Simulation summary

[PBEsol+SOC] CoPtCu2 (P4mm): magnetic moment = 0.47 μB/atom
[r2SCAN+D3(BJ)-ATM] CaCuO2(001) slab (Cmcm), d_slab = 3.8 Å: electron affinity = 4.15 eV
[DFT (r2SCAN)] BaMgAg2V2O8 (P-3): formation energy = -2.35 eV atom⁻¹
[DFT (LDA)] CaAuZn3(110) slab (Cmcm), d_slab = 10.2 Å: DOS near EF (about ±0.2 eV) = 0.445 states/eV per atom
[HSEsol+SOC] In2BiO5(100) slab (C2/c), d_slab = 10.3 Å (remark: doubtful: it includes the strain energy of another functional's geometry): surface energy = 1.18 J m⁻²
[hybrid DFT (HSE06)] CoSnF6 (R-3), Fe_Co, substitution level 1/4 (remark: doubtful: it includes the strain energy of another functional's geometry): ΔE_sub = -0.04 eV
[rev-vdW-DF2] CaNb6Sn6 (P6/mmm), Pb_Sn (site 2 of 3), substitution level 1/18: DOS near EF (about ±0.4 eV) = 0.527 states/eV per atom
[SCAN+rVV10] TaMo2SnS8 (P-6m2), neutral Vac_Mo, pure-element reservoirs, 36-atom supercell (remark: doubtful: it includes the strain energy of another functional's geometry): E_f = 5.65 eV